Simulation summary

| crystal | symmetry | case | theory | result |
|---|---|---|---|---|
| SeTa | R-3m | - | r2SCAN+rVV10 | optical absorption per unit volume of a small spherical particle in water between 400 and 700 nm 8.9 μm²/μm³; optical absorption per unit volume of a small spherical particle in water between 700 and 1350 nm 2.3 μm²/μm³ |
| Nb$_4$O$_6$Sr | P4/mmm | - | r²SCAN | mean Sr Bader volume 17.1 Å^3; mean Nb Bader volume 12.4 Å^3; mean O Bader volume 12.4 Å^3 |
| La4SbSe2S | Imma | - | HSE06 | computed energy band gap 0.00 eV |
| Cl$_8$Fe$_2$Mg | C2/m | - | r2SCAN+U+rVV10 shifted to the HSE06 gap | direct absorption edge (α = 1 μm⁻¹) 3.51 eV; computed E$_{onset}$ − E$_g$ 0.06 eV; direct absorption edge (α = 10 μm⁻¹) 3.62 eV; absorption coefficient at 589 nm from direct transitions 0.00 per μm; ideal solar cell efficiency η (thickness L = 0.5 μm, direct absorption) 1.2 % |
| IrTi$_4$Zn | C2/m | - | r²SCAN | formation energy per atom -0.47 eV/atom |
| Ba$_2$S$_5$W | I4mm | - | r2SCAN+rVV10 | Pugh's ratio B/G 1.87; longitudinal speed of sound 3.81 km/s; transverse sound velocity 2.13 km/s; Debye-averaged speed of sound 2.37 km/s; Debye temperature (Θ$_D$) 235 K; minimum phonon thermal conductivity 0.50 W m⁻¹ K⁻¹ |
| I$_5$IrTe$_8$ | P-1 | - | r2SCAN+rVV10 | mean Ir Bader volume 20.3 Å^3; mean Te Bader volume 30.5 Å^3; mean I Bader volume 45.8 Å^3 |
| NiSnBi | R-3m | - | r2SCAN+rVV10 | bismuth electric field gradient (V$_{zz}$) 22.3 ×10²¹ V/m²; (V$_{xx}$ − V$_{yy}$)/V$_{zz}$ at the Bi site 0.00; absolute value of the nuclear quadrupole coupling constant of bismuth 228 MHz; highest Bi NQR frequency 38.0 MHz |
| Al$_2$MoV$_5$ | P-4m2 | - | r²SCAN | nearest-neighbour spacing d(V–V) 2.37 angstrom; V–Mo nearest-neighbor distance 2.40 angstrom; V–Al nearest-neighbor distance 2.68 angstrom |
| Eu2Si2O7 | Pnma | 151Eu Mössbauer spectrum | r²SCAN | Eu Mössbauer isomer shift with respect to EuF$_3$ 1.5 mm/s |
| ε-O$_5$PV | Cc | - | r2SCAN shifted to the HSE06 gap | index of refraction at 589 nm for light polarized 25° from the c-axis 2.10; refractive index for 589 nm light polarised at an angle of 52° to the a-axis 2.16; n (E ∥ b, λ = 589 nm) 2.17 |
| As$_3$FLa$_4$ | Cmmm | - | r2SCAN+rVV10 | plasma energy ħω_p 3.10 eV; root mean square (RMS) electron velocity on the Fermi surface 4.83 ×10⁵ m/s; figure of merit ρ$_{0λ}$ 26.4 ×10⁻¹⁶ Ω m²; lowest plasma frequency ω$_p$ 2.95 eV; highest plasma frequency ω$_p$ in any direction 3.25 eV; ρ$_{0λ}$ along the best axis 24.7 ×10⁻¹⁶ Ω m² |
| AgAl$_2$LiSe$_4$ | I-4 | - | r²SCAN | m$_h$* (ab plane) 1.7 m_0; c-axis hole mass m$_h$,c 3.6 m_0 |
| Rh$_6$TiV | P4/mmm | - | r²SCAN | nearest-neighbour spacing d(Rh–Rh) 2.65 angstrom; V–Rh nearest-neighbor distance 2.65 angstrom; Ti–Rh nearest-neighbor distance 2.68 angstrom |
| BiCs$_2$Cu$_3$F$_{12}$ | R-3m | - | r²SCAN | magnitude of the spin contribution to the copper magnetic moment in the presence of SOC 0.96 Bohr magnetons; net spin moment μ$_S$ from a spin-orbit calculation 3.99 μB per formula unit |
| Ir$_2$Ta | C2/m | - | r²SCAN | cell volume per atom 15.3 A^3/atom |